Computed values

formula  space group  system  theory  remark  result
VMo2B2  P4/mbm  -  DFT (r2SCAN)  -  energy of formation -0.62 eV per atom
tetragonal Zr2Ni2GeSb(110) surface  I-42d  6.3 Å film  HISS  doubtful: it includes the strain energy of another functional's geometry  surface energy 1.79 J/m²
monoclinic AgBO2(100) surface  C2/c  8.7 Å film  hybrid DFT (HSE06)  -  computed smallest direct gap 2.699 eV
monoclinic BaCoTe2O8(100) surface  C2/m  8.4 Å film  r2SCAN+rVV10  doubtful: it includes the strain energy of another functional's geometry  surface energy 0.50 J/m²
tetragonal NiBiO4(110) surface  I41md  9.5 Å film  hybrid DFT (HSE06)  doubtful: it includes the strain energy of another functional's geometry  surface energy 0.76 J/m²
ZrMnFeP2  I-4m2  Hf substituting for Zr, 1 in 5  DFT (PBEsol)  -  substitution energy 0.30 eV
orthorhombic AgCd2GaO4  Aem2  -  SevenNet-0 (machine-learned potential)  -  volume 15.6 Å³ per atom
Hf2RuAu6  C2/m  (001) surface, 6.2 Å film  MVS  -  density of states within about 0.2 eV of the Fermi level 0.671 states/eV per atom
NbIr3  Pm-3m  V substituting for Ir, 1 in 24  DFT (r2SCAN)  -  lattice constant a 3.899 Å; mean distance from the doped site to its 12 nearest neighbours 2.747 Å; change in volume per atom -0.047 %
HfZrBi  I4mm  neutral Zr vacancy, 27-atom cell  DFT (PBEsol)  -  density of states within about 0.4 eV of the Fermi level 0.713 states/eV per atom
tetragonal MgC2  P42/mnm  Zr replacing Mg, 1 in 16  hybrid DFT (HSE06)  -  lattice constant a 3.936 Å; lattice constant c 4.923 Å; mean distance from the doped site to its 2 nearest neighbours 2.260 Å; change in volume per atom -0.097 %
RbIn4I5  I4/m  (110) surface, 7.7 Å film  HISS  doubtful: it includes the strain energy of another functional's geometry  surface energy 0.08 J/m²
RuNi2Cu2Al5  -  (110) film, about 8 Å thick (on the ordered crystal's own axes), with In for the outermost Al  optB88-vdW  -  work function 4.38 eV
tetragonal Cs3CdCl5  I4/mcm  In replacing Cd, 1 in 4  DFT (PBEsol)  -  substitution energy 1.19 eV
trigonal ordered Mg0.5Cd0.125Zn0.375O  P3m1  neutral antisite Zn on the Mg sublattice (site 4 of 4), 48-atom cell  hybrid DFT (HSE06)  -  computed widest gap near the Fermi level 2.255 eV; computed gap between filled and empty levels 2.255 eV
cubic MgLa3O  Pm-3m  neutral O vacancy, 40-atom cell  DFT (PBEsol)  -  density of states within about 0.4 eV of the Fermi level 0.958 states/eV per atom
tetragonal SrMg2InGe(100) surface  I4mm  9.1 Å film  DFT (PBEsol)  -  surface energy 0.87 J/m²
Cu2CdSnTe4  I-42m  Ag substituting for Cu, 1 in 8  hybrid DFT (HSE06)  -  computed gap between filled and empty levels 0.655 eV
tetragonal AgSn4Sb5  I4/mmm  neutral antisite Ag on the Sn sublattice (site 1 of 2), 50-atom cell, from the pure elements  r2SCAN-L  doubtful: it includes the strain energy of another functional's geometry  defect formation energy 0.26 eV
trigonal In5GaP4As2  P3m1  neutral antisite As on the P sublattice (site 2 of 4), 36-atom cell, from the pure elements  PET-OMat-S (machine-learned potential)  -  defect formation energy 0.04 eV
monoclinic CoCl3  C2/m  sheet, 2 layers  DFT (LDA)  doubtful  hole mass (harmonic mean over directions) 2.536 m_e
monoclinic Hf2TiSnS8  P2/m  -  r2SCAN+D3(BJ)  -  lattice constant a 8.477 Å; lattice constant b 3.579 Å; lattice constant c 8.620 Å; density 4.962 g/cm³; mean distance to the nearest neighbour 2.486 Å; β of the conventional cell 93.42 °
tetragonal Pb4SnTe5(110) surface  I4/mmm  9.6 Å film  HSEsol  -  electron affinity 3.66 eV
monoclinic CeYRh2P2  Pc  -  HISS  doubtful: it includes the strain energy of another functional's geometry  energy of mixing from YRhP and CeRhP in the I41md structure -0.022 meV/atom
Mo2SSe2Te  R3m  neutral Te vacancy, 24-atom cell  DFT (r2SCAN)  -  computed widest gap near the Fermi level 0.515 eV; computed gap between filled and empty levels 0.515 eV
Li3BiO4  I-43m  -  SCAN  -  computed band gap 1.74 eV
monoclinic Cu3In2GaSe6  C2  Mn replacing Cu (site 2 of 4), 1 in 6  rMS-RPBEl  doubtful: it includes the strain energy of another functional's geometry  substitution energy 0.07 eV
Mn5Cr3Co4Ge4  P-43m  -  DFT (PBEsol)  doubtful  volume 11.5 Å³ per atom
Ta3V3RhNi  R3  -  DFT (r2SCAN)  -  density of states within about 0.4 eV of the Fermi level 0.944 states/eV per atom; shear modulus (Hill average) 102.1 GPa; Young's modulus (Hill average) 265.6 GPa; energy of mixing from V6RhNi and Ta6RhNi in the Pm-3 structure 22.70 meV/atom; Poisson's ratio (Hill average) 0.300; longitudinal speed of sound in a polycrystal 5.456 km/s
orthorhombic Mg2TiO4  Pbam  neutral Ti vacancy, 28-atom cell  DFT (PBEsol)  -  net spin moment of the cell 3.938 μB; largest spin moment on one atom 0.536 μB
monoclinic RuOs2Pd4  C2/m  -  r2SCAN+SOC  -  density of states within about 0.4 eV of the Fermi level 0.995 states/eV per atom
tetragonal Ga4NPAs2  I-42m  -  DFT (r2SCAN)  -  shear modulus (Hill average) 58.45 GPa; Young's modulus (Hill average) 145.3 GPa; elastic constant C11 148.9 GPa; elastic constant C12 67.79 GPa; elastic constant C13 67.74 GPa; elastic constant C33 145.4 GPa